Calculated properties

Compound & Symmetry & Method & Remark & Result \\
\hline
Ti2CuAs3 & P-4m2 & DFT-PBEsol & - & minimum optical phonon frequency ω_min at the Γ point (imaginary modes negative) 87.15 cm^-1 \\
AlRh2Ta & Fm-3m & r2SCAN+SOC & - & density of electronic states g(E) within roughly 0.2 eV on either side of the Fermi level 0.932 states/eV per atom \\
Ge3Sb4 & Fd-3m & DFT-PBEsol & - & minimum optical phonon frequency ω_min at the Γ point (imaginary modes negative) -46.12 cm^-1 \\
Al2Mn2Ge & P-3m1 & MACE-MPA-0 (machine-learned potential) & without LO-TO splitting & highest phonon wavenumber at q = 0 (without LO–TO splitting) 317 cm^-1 \\